First-principles data

Cu2Sb-type Fe2As(100) slab, 7.3 Å film by PBE → work function Φ 4.54 eV